Task: estimate the DFT-PBEsol result for the step edge parallel to [1-11] between (110) terraces of AlRu (Pm-3m, No. 221) (no reconstruction, monolayer-high, from the (4 3 -1) vicinal surface with 8.5 Å wide terraces).
Answer: reduction in step energy per period due to relaxation 190 meV, number of missing neighbors within 3.09 Å per step period, in excess of those of the terraces 4, unit cell length along the step edge 5.16 Å and height difference between adjacent terraces 2.11 Å

Task: estimate the ωB97M-V//ωB97X-D3(BJ) result for gaseous ZnH(NHtBu) (name: (tert-butylamido)hydridozinc).
Answer: N 2p character of the orbital vacated on vertical ionization 82 %, C 2p character of the orbital vacated on vertical ionization 9 % and root-mean-square orbital radius r_rms of the electron removed by vertical ionization 1.5 Å

Q: What does DLPNO-CCSD(T)/CBS//B3LYP-D4 plus ωB97M-V/SMD solvation give for the aqueous-phase reaction of F⁻ with Si(GeH3)F2-H (SiGe cluster model) that breaks the Si-H bond (extra explicit waters: 3, etchant: 1 M, mechanism: associative, path: alternative to the lowest found) (remark: this method missed its lab check; rough, as a constrained structure stands in for a saddle)?
A: The activation free energy at 25 °C (largest rise from the reactants or any earlier minimum) is 94.0 kJ mol⁻¹.

Task: estimate the B2GP-PLYP-D3(BJ)//ωB97X-D3(BJ) result for the gas-phase dissociative ionization e⁻ + CoCl2(OH2) → CoCl(OH2)⁺ + Cl + 2 e⁻ (remark: not checked against measurements).
Answer: thermochemical reaction threshold ΔE(0 K) 11.24 eV